DFT results

HSE06 at r2SCAN's lattice predicts that P at the Te position paired with P at the Te position in cubic CdTe (+1 charge state, C_2v configuration) has a P-P bond distance at the defect in a 64-site cell with one k-point of 2.161 Å.